First-principles data

With PET-OMat-S (machine-learned potential), we obtain for RuFe2Co2Ni (I4mm) a formation energy of 0.1 eV per atom.
With DFT (PBE), we obtain for Sn2Ge3Si3 (Cm) a formation energy of 0.1 eV per atom.
Calculations on TiTa2NbC4 (Cmmm) with MACE-MPA-0 (machine-learned potential) yield a formation energy of -0.7 eV per atom.
With PET-OMAD-S (machine-learned potential), we obtain for Nb3Te4 (P6_3/m) a formation energy of -0.5 eV per atom.
With DFT (PBEsol), we obtain for orthorhombic barium dibromide (Pnma) a formation energy of -2.4 eV per atom. In the lab, BaBr2 (Pnma) shows a formation enthalpy of -180.38 kcal/mol, or -2.6073 eV/atom (298 K).
With DFT (PBEsol), we obtain for Ni2GeSi (P2_1/m) (remark: doubtful: it includes the strain energy of another functional's geometry) a formation energy of -0.4 eV per atom.
With DFT (PBEsol), we obtain for BaNi2As2 (C2/m) (remark: doubtful: it includes the strain energy of another functional's geometry) a formation energy of -0.7 eV per atom.
With r2SCAN+D3(BJ)-ATM, we obtain for disilver sulfide (Cmcm) (remark: doubtful: it includes the strain energy of another functional's geometry) a formation energy of -0.1 eV per atom. When Ag2S (P21/c) is measured, the formation enthalpy is -7.6 kcal/mol (298 K).
Calculations on Hf2Zr2Ni7Ge6 (Fmmm) with DFT (PBE) yield a formation energy of -0.6 eV per atom.
With PBE+D3, we obtain for CuPt-ordered In2PAs (R3m) (remark: doubtful: it includes the strain energy of another functional's geometry) a formation energy of -0.2 eV per atom.
With DFT (PBEsol), we obtain for YInSc3AlN6 (Cm) a formation energy of -1.5 eV per atom.
With PBE+D3(BJ), we obtain for WMoSe4 (C2/m) a formation energy of -0.6 eV per atom.
Calculations on Ga3PAsSb (Cm) with r2SCAN+D3(BJ) (remark: doubtful: it includes the strain energy of another functional's geometry) yield a formation energy of -0.3 eV per atom.
Calculations on In3Ga3PAs5 (Pmm2) with DFT-LDA yield a formation energy of -0.2 eV per atom.
With DFT (PBE), we obtain for dirhodium trioxide (R-3c) (remark: doubtful) a formation energy of -0.6 eV per atom. Measurements on Rh2O3 (phase not stated) find a formation enthalpy of -383 kJ/mol (298 K).
Calculations on In5GaAs6 (Cm) with DFT (PBE) yield a formation energy of -0.3 eV per atom.